First-principles data

DFT (PBEsol) gives BaMg2Sb2 (space group P-3m1) (-0.8% biaxial strain in the (0001) plane) a strain energy of 1.094 meV atom⁻¹ and a mean in-plane stress σ_∥ (positive = tensile) of -0.684 GPa.
PET-OMat-S+D3(BJ) (machine-learned potential) predicts that HfSiC2 (space group No. 115) (-3% uniaxial strain along [100], other dimensions held) has a strain energy of 12.24 meV atom⁻¹ and an axial stress under uniaxial loading (tensile positive) of -10.52 GPa.
DFT-LDA predicts that ScAlN2 (space group P3m1) (+2.4% biaxial strain in the (0001) plane, other dimensions held) has a strain energy of 16.78 meV atom⁻¹ and a mean in-plane stress σ_∥ (positive = tensile) of 9.245 GPa.
RPBE predicts that ZnO (space group No. 216) (+2.25% biaxial strain in the (001) plane) has a strain energy of 3.691 meV atom⁻¹ and a mean in-plane stress σ_∥ (positive = tensile) of 2.086 GPa.
PET-OMAD-S (machine-learned potential) predicts that Ta2Si (space group No. 140) (+1% biaxial strain in the (110) plane) has a strain energy of 3.248 meV atom⁻¹ and a mean in-plane stress σ_∥ (positive = tensile) of 3.229 GPa.
MACE-MPA-0 (machine-learned potential) predicts that Cu (+1.6% biaxial strain in the (001) plane) has a strain energy of 1.643 meV atom⁻¹ and a mean in-plane stress σ_∥ (positive = tensile) of 1.308 GPa.
WC gives rock-salt NaBr (+1% uniaxial strain along [001]) a strain energy of 0.305 meV atom⁻¹ and an axial stress under uniaxial loading (tensile positive) of 0.387 GPa.
rigid-ion Morse (force field) predicts that delafossite AlCuO2 (space group No. 166) (+1% biaxial strain in the (0001) plane) has a strain energy of 2.317 meV atom⁻¹ and a mean in-plane stress σ_∥ (positive = tensile) of 3.701 GPa.
PET-OMAD-S+D3(BJ) (machine-learned potential) gives CaMg2Sb2 (space group P-3m1) (+1% biaxial strain in the (0001) plane, other dimensions held) a strain energy of 1.937 meV atom⁻¹ and a mean in-plane stress σ_∥ (positive = tensile) of 1.139 GPa.
DFT (PBEsol) gives rock-salt BaS (space group No. 225) (+1.5% biaxial strain in the (111) plane, other dimensions held) a strain energy of 3.931 meV atom⁻¹ and a mean in-plane stress σ_∥ (positive = tensile) of 1.483 GPa.
MEAM (force field) predicts that B11 AgZr (space group No. 129) (+3.6% uniaxial strain along [110], other dimensions held) has a strain energy of 13.66 meV atom⁻¹ and an axial stress under uniaxial loading (tensile positive) of 5.801 GPa.
rigid-ion Morse (force field) predicts that ZnMgO2 (space group No. 115) (-0.8% biaxial strain in the (100) plane) has a strain energy of 0.948 meV atom⁻¹ and a mean in-plane stress σ_∥ (positive = tensile) of -1.583 GPa.
bond-order (force field) predicts that ZnTe (+3% uniaxial strain along [111], other dimensions held) has a strain energy of 6.582 meV atom⁻¹ and an axial stress under uniaxial loading (tensile positive) of 2.436 GPa.
PET-OMat-S (machine-learned potential) gives cubic TaKO3 (+1.2% biaxial strain in the (001) plane) a strain energy of 5.148 meV atom⁻¹ and a mean in-plane stress σ_∥ (positive = tensile) of 5.105 GPa.
PBE+D3(BJ) gives antifluorite Li2Se (space group No. 225) (+2% biaxial strain in the (111) plane, other dimensions held) a strain energy of 3.910 meV atom⁻¹ and a mean in-plane stress σ_∥ (positive = tensile) of 1.799 GPa.
PET-MAD-S 1.6 (machine-learned potential) predicts that rock-salt ScS (+1.5% uniaxial strain along [110]) has a strain energy of 1.551 meV atom⁻¹ and an axial stress under uniaxial loading (tensile positive) of 1.811 GPa.
PET-OMAD-S (machine-learned potential) predicts that In (space group No. 139) (+3% uniaxial strain along [100], other dimensions held) (remark: doubtful) has a strain energy of 3.605 meV atom⁻¹ and an axial stress under uniaxial loading (tensile positive) of 1.436 GPa.
PET-MAD-S 1.6 (machine-learned potential) predicts that tetragonal rutile SnO2 (+3% biaxial strain in the (001) plane, other dimensions held) has a strain energy of 25.45 meV atom⁻¹ and a mean in-plane stress σ_∥ (positive = tensile) of 10.29 GPa.
PET-OMAD-S (machine-learned potential) gives MgGeN2 (space group No. 156) (+3% biaxial strain in the (0001) plane, other dimensions held) a strain energy of 21.05 meV atom⁻¹ and a mean in-plane stress σ_∥ (positive = tensile) of 8.730 GPa.
PET-OMAD-S (machine-learned potential) gives antifluorite Na2S (space group No. 225) (-1% biaxial strain in the (001) plane) a strain energy of 0.825 meV atom⁻¹ and a mean in-plane stress σ_∥ (positive = tensile) of -0.593 GPa.
PET-MAD-S 1.6 (machine-learned potential) predicts that LiF (space group Fm-3m) (-1% biaxial strain in the (111) plane) has a strain energy of 0.871 meV atom⁻¹ and a mean in-plane stress σ_∥ (positive = tensile) of -1.775 GPa.
TPSS gives SnSi3 (space group No. 115) (-0.8% uniaxial strain along [100]) a strain energy of 0.596 meV atom⁻¹ and an axial stress under uniaxial loading (tensile positive) of -1.010 GPa.
PBE+D3 gives InBN2 (space group No. 115) (-3% biaxial strain in the (001) plane) a strain energy of 22.50 meV atom⁻¹ and a mean in-plane stress σ_∥ (positive = tensile) of -12.28 GPa.
PET-OMAD-S (machine-learned potential) predicts that TiSi2C3 (space group No. 119) (+1% biaxial strain in the (001) plane) has a strain energy of 2.232 meV atom⁻¹ and a mean in-plane stress σ_∥ (positive = tensile) of 3.138 GPa.
DFT-LDA predicts that rock-salt SrTe (+3.6% biaxial strain in the (111) plane, other dimensions held) has a strain energy of 20.86 meV atom⁻¹ and a mean in-plane stress σ_∥ (positive = tensile) of 2.784 GPa.
PET-OMAD-S (machine-learned potential) gives InN (+4.5% biaxial strain in the (0001) plane) a strain energy of 43.37 meV atom⁻¹ and a mean in-plane stress σ_∥ (positive = tensile) of 9.250 GPa.
EAM (force field) predicts that CsCl-type PdMg (+1% biaxial strain in the (001) plane) has a strain energy of -0.269 meV atom⁻¹ and a mean in-plane stress σ_∥ (positive = tensile) of -0.217 GPa.
r2SCAN meta-GGA predicts that GaCaSiH (space group No. 156) (-3% biaxial strain in the (0001) plane) has a strain energy of 20.16 meV atom⁻¹ and a mean in-plane stress σ_∥ (positive = tensile) of -6.677 GPa.
MEAM (force field) gives AlN (+2% biaxial strain in the (0001) plane) a strain energy of 8.468 meV atom⁻¹ and a mean in-plane stress σ_∥ (positive = tensile) of 5.909 GPa.
PET-OMat-S+D3(BJ) (machine-learned potential) gives InP (+1% uniaxial strain along [111]) a strain energy of 0.747 meV atom⁻¹ and an axial stress under uniaxial loading (tensile positive) of 0.978 GPa.
DFT (PBEsol) gives YNiSb (space group F-43m) (+2.4% biaxial strain in the (001) plane) a strain energy of 15.85 meV atom⁻¹ and a mean in-plane stress σ_∥ (positive = tensile) of 4.996 GPa.
MACE-MPA-0 (machine-learned potential) gives GaSc2N3 (space group No. 139) (-4.5% uniaxial strain along [001]) a strain energy of 19.32 meV atom⁻¹ and an axial stress under uniaxial loading (tensile positive) of -13.26 GPa.